Calculations on NaScO2(10-14) on a SnO2(110) substrate with r2SCAN+rVV10 yield a work of separation of 1.68 J m⁻², a shortest distance across the interface of 2.06 Å and an interfacial dipole of -2.87 eV.
With r2SCAN+rVV10, we obtain for HgI2(001) on a WSe2(0001) substrate a work of separation of 0.216 J m⁻², a shortest distance across the interface of 3.65 Å and an interfacial dipole of 0.0115 eV.
With r2SCAN+rVV10, we obtain for Pd(111) on a CuS(0001) substrate a work of separation of 1.99 J m⁻² and a shortest distance across the interface of 2.48 Å.
Calculations on VB2(10-12) on a TiSe(10-10) substrate with r2SCAN+rVV10 yield a work of separation of 2.24 J m⁻², a shortest distance across the interface of 2.27 Å and a Φ(VB2) − Φ(TiSe) of -0.0695 eV.
Calculations on InSbS3(001) on a TiO2(100) (P4_2/mnm) substrate with r2SCAN+rVV10 yield a work of separation of 0.199 J m⁻², a shortest distance across the interface of 2.94 Å and an interfacial dipole of -0.315 eV.
With r2SCAN+rVV10, we obtain for Fd-3m Si(111) on P212121 BeO2H2(001), fit 2 a work of separation of 1.04 J m⁻², a shortest distance across the interface of 1.78 Å and an interfacial dipole of 2.73 eV.
Calculations on Er(0001) on a hexagonal MoS2(0001) substrate with r2SCAN+rVV10 (remark: this method failed a lab check: work of separation) yield a work of separation of 1.83 J m⁻².
With r2SCAN+rVV10, we obtain for Mg(0001) on a BaNbO3(100) substrate a work of separation of 0.982 J m⁻², a shortest distance across the interface of 2.17 Å and a Φ(Mg) − Φ(BaNbO3) of 1.50 eV.